Simulation summary

Crystal; Space group; Case; Theory; Remark; Result; experimental value
C8H18N2Te4; C2/m; +0.75% biaxial strain in the (100) plane; r²SCAN+D3(BJ); -; volume 13.9 Å³/atom; -
ZrCoSi; Pnma; (100) plane strained biaxially by +3%; DFT-HSE06; -; volume 15.1 Å³/atom; -
MgTl₂CdF₆; P4/mmm; -; DFT-HSE06; -; calculated band gap 5.06 eV; -
Ta₂Au₃; I4/mmm; -; WC; -; calculated band gap 0.00 eV; -
D022 VPt3; I4/mmm; spins alternating (001) planes; PBEsol+SOC; -; "density of states within about 0.4 eV of the Fermi level 0.974 states/eV per atom; largest spin moment on one atom 0.483 μB; largest orbital moment on one atom, in size 0.033 μB; energy relative to the ferromagnetic start -3.32 meV per V atom"; VPt3 (phase not stated): ordered moment 1 μB (for V, 1.7 K, atomically ordered)
C₆H₁₆Al₂Cl₄N₂; P-1; ε_[010] = +1%, uniaxial; HISS; -; calculated band gap 7.72 eV; -
C₂₃H₁₁F₅O₂S₂; P-1; at a pressure of 2 GPa; PET-OMat-S+D3(BJ) (machine-learned potential); without LO-TO splitting; highest zone-center phonon 3235 cm-1; -
Sc₂O₂Se; P-3m1; keeping the Tm₂O₂Se lattice; DFT-HSE06; -; calculated smallest direct gap 2.489 eV; -
MgInSnP; P4mm; -; DFT-PBEsol; without LO-TO splitting; highest zone-center phonon 317 cm-1; -
SnZn₃Se₄; I4/mmm; -; DFT-HSE06; -; calculated band gap 0.00 eV; -
Pd₆AuLi; P4/mmm; -; DFT-PBEsol; -; volume 14.5 Å³/atom; -
ZrGaMg₂; I4/mmm; -; DFT-PBEsol; -; formation energy -0.11 eV/atom; -